crystal; case; method; remark; mean static electronic polarizability [Å³]
gaseous BCl2; name: boron dichloride; ωB97M-V without VV10//ωB97X-D3(BJ); not checked against measurements; 6.74
gaseous TaF4(SMe); name: tetrafluoro(methanethiolato)tantalum; ωB97M-V without VV10//ωB97X-D3(BJ); not checked against measurements; 11.2